formula & space group & system & method & remark & result \\
\hline
monoclinic HfO$_{2}$ & P2$_{1}$/c, monoclinic & hydrogen interstitial defect, net magnetization 0 μB (q = +1), 1 μB (q = 0), metastable geometry for q = 0 & HISS & one charge is never the lowest (negative U); such values missed their lab check & vertical photoionization energy (electron release from charge 0) 1.48 eV \\
β-Si$_{3}$N$_{4}$ & - & substitutional arsenic impurity at the nitrogen site, N site with 3 Si ligands, mean bond length 1.74 Å, net spin moment 0 μB when the charge is -2 and 1 μB when it is -3 & DD-r2SCAN & it has rearranged away from the named sites; one charge is never the lowest (negative U); such values missed their lab check & vertical photoionization energy (electron release from charge -3) 2.24 eV; vertical emission energy if radiative (hole capture at charge -3) 4.71 eV \\